Task: estimate the revPBE result for PtPdGeSi (Pmc2₁, No. 26) (remark: doubtful: it includes the strain energy of another functional's geometry).
Answer: E_f -0.44 eV/atom

Task: estimate the DFT-PBEsol result for a tantalum-for-titanium substitution in ordered Hf₀.₂₅Zr₀.₅Ti₀.₂₅O₂ (I4̄, No. 82) (1 in 4).
Answer: unit-cell edge length a 5.023 Å, unit-cell parameter c 10.34 Å, average distance from the dopant site to its 4 nearest neighbors 1.904 Å and change in average atomic volume 0.264 %

Q: What does TPSS give for Sn₃Pb₃Ge₆Si₈ (Pm, No. 6) (remark: doubtful: it includes the strain energy of another functional's geometry)?
A: The E_f is 0.26 eV/atom.

Task: estimate the PET-OMat-S+D3(BJ) (machine-learned potential) result for a 2D slab of silicon diphosphide (SiP₂) (Pbam, No. 55) (1 layer).
Answer: energy of cleavage 0.37 J m⁻²